## InGa4As4Sb [R3m, rhombohedral], (11-20) face, t_film = 8.3 Å
PET-OMat-S+D3(BJ) (machine-learned potential) results
surface energy: 0.68 J/m2

## RuNiSi2 [P2_1, monoclinic], (001) face, t_film = 4.6 Å
PBEsol results
surface energy: 2.09 J/m2

## L12 Ni3Fe [Pm-3m], (111) surface, 8.0 Å film
MEAM (force field) results
surface energy: 1.92 J/m2

## Si2CGe [R3m, rhombohedral], (11-20) face, t_film = 8.5 Å
LDA results
remark: doubtful: it includes the strain energy of another functional's geometry
surface energy: 0.62 J/m2

## PtPb4 [P4/nbm, tetragonal], (100) face, t_film = 6.7 Å
EAM (force field) results
surface energy: 0.05 J/m2

## CuGaS2 (copper gallium sulfide) [Pmn2_1, orthorhombic], (100) face, t_film = 5.7 Å
PBE results
surface energy: 0.31 J/m2

## L10 CuNi [P4/mmm], (110) surface, 12.2 Å film
PET-OMat-S (machine-learned potential) results
surface energy: 2.04 J/m2

## SiO2 [I-4], (110) surface, 12.5 Å film
MACE-MPA-0 (machine-learned potential) results
remark: doubtful
surface energy: 1.57 J/m2
measured: SiO2 (amorphous): mean surface energy = 0.26 J/m² (siloxane (Si-O-Si) surface)

## Ni2B [I4/mcm], (100) surface, 9.9 Å film
MACE-MPA-0 (machine-learned potential) results
surface energy: 3.37 J/m2

## MgO (magnesium oxide), (110) face, t_film = 7.5 Å
PBE results
surface energy: 2.19 J/m2
measured: MgO (Fm-3m): surface energy = 1.2 J/m² (experimental)

## GeSi2C2Sn [P3m1, trigonal], (11-20) face, t_film = 3.5 Å
PET-OMat-S (machine-learned potential) results
surface energy: 0.67 J/m2

## CuAl5 [Cmmm, orthorhombic], (100) face, t_film = 7.9 Å
PET-MAD-S 1.6 (machine-learned potential) results
surface energy: 1.23 J/m2